Simulation summary

DFT-r2SCAN gives HoP5 (P21/m) (remark: 4f levels left out) a computed smallest direct gap of 0.96 eV. DFT-r2SCAN predicts that LaPt3Ga4 (P4/mmm) has an unscreened Drude plasma energy of 5.75 eV, a minimum unscreened plasma energy over polarizations of 4.27 eV, a lowest-energy plasmon of 14.10 eV, a −ε1/ε2 at 633 nm of 1.2, a total solar absorptance of an opaque surface of 32 % and a light transmittance τv of a 10 nm layer of 45 %. r2SCAN+U predicts that gadolinite (Y2Be2FeSi2O10) has a mean Bader effective charge QB of Y of 2.32 e, a mean Bader effective charge QB of Be of 1.76 e, a mean Bader effective charge QB of Fe of 1.45 e, a mean Bader effective charge QB of Si of 3.32 e and a mean Bader effective charge QB of O of -1.62 e. r2SCAN+rVV10 predicts that In5SnSb3Te (P1) has a mean atomic volume of 35.1 Å3/atom.